First-principles data

PBEsol+D3 gives ClPSe in P3m1 a lowest optical-branch frequency at the BZ center (negative for an imaginary mode) of 131.3 1/cm.
WC gives AgIn in P4/nmm an average DOS within approximately ±0.2 eV of the Fermi level of 0.399 states/eV per atom.
vdW-DF3-opt2 gives LaCo2GeSi in I4mm an average DOS within approximately ±0.2 eV of the Fermi level of 0.803 states/eV per atom.
r²SCAN gives CCrNZr in R3m (remark: not the ground state) an average DOS within approximately ±0.2 eV of the Fermi level of 0.263 states/eV per atom, a Fermi-surface average of v<sub>F</sub> of 3.882 10⁵ m/s, a spin polarization near the Fermi level of 57.71 % and a maximum spin magnetic moment on a single atom of 2.522 Bohr magnetons.
PET-OMAD-S (machine-learned potential) gives wurtzite gallium monophosphide an isotropic shear modulus μ (Hill approximation) of 44.38 GPa, a VRH-averaged elastic modulus E of 111.7 GPa, an ω<sub>max</sub>(Γ) of the simulation cell of 355.6 1/cm, a Poisson's ratio (Voigt–Reuss–Hill average) of 0.259, a longitudinal sound velocity v<sub>l</sub> (polycrystalline) of 5.726 km/s and a transverse acoustic velocity v<sub>T</sub> in polycrystalline form of 3.267 km/s. In the lab, GaP (F-43m) shows a shear modulus of 56.5 GPa, a Young's modulus of 140 GPa, a Poisson's ratio of 0.305 (298 K), a longitudinal speed of sound of 6.32 km/s (298 K) and a transverse speed of sound of 3.75 km/s.
GGA-PBEsol gives Be2Zn3Se4Te in R3m a c<sub>13</sub> of 36.82 GPa, a c<sub>33</sub> of 130.7 GPa, a c<sub>44</sub> of 29.70 GPa, a Poisson's ratio (Voigt–Reuss–Hill average) of 0.282, a longitudinal sound velocity v<sub>l</sub> (polycrystalline) of 4.649 km/s and a transverse acoustic velocity v<sub>T</sub> in polycrystalline form of 2.562 km/s.
r²SCAN predicts that AgH<sub>6</sub>MgRh in F-43m has a lowest optical-branch frequency at the BZ center (negative for an imaginary mode) of -356.7 1/cm, a ⟨ε<sub>∞</sub>⟩ of 5.425, a long-wavelength refractive index n<sub>∞</sub> averaged over polarisation directions of 2.329 and an optical anisotropy Δn (n<sub>e</sub> − n<sub>o</sub>) of 0.000.
r²SCAN+SOC predicts that Mo<sub>2</sub>N<sub>3</sub>Zr in P-6m2 has an average DOS within approximately ±0.4 eV of the Fermi level of 0.461 states/eV per atom.
GGA-PBEsol gives HgLi<sub>4</sub>P<sub>2</sub> in R-3m a bulk elastic modulus of 35 GPa.
LDA gives CdZn3S2Se2 in Amm2 a mean atomic volume of 21.2 Å^3/atom.
GGA-PBEsol predicts that NbVW in Imma (remark: without LO-TO splitting) has a highest phonon wavenumber at q = 0 (without LO–TO splitting) of 397 1/cm.
LDA (VWN) gives CsLiSe in P4/nmm a computed min. direct gap of 2.323 eV.
PBE0+SOC predicts that GaIn<sub>3</sub>Se<sub>2</sub>Te<sub>2</sub> in R3m (+0.75% shear, axes [1-100] and [11-20]) has a computed bandgap energy of 0.92 eV.
LDA gives zirconium disulphide in R-3m a mean atomic volume of 21.3 Å^3/atom.
r²SCAN predicts that Ag<sub>2</sub>RuSc<sub>2</sub> in I4/mmm has a mean atomic volume of 17.7 Å^3/atom.
r²SCAN+SOC gives CaAg2In in Fm-3m (on the lattice of YAg2In) an average DOS within approximately ±0.2 eV of the Fermi level of 0.408 states/eV per atom.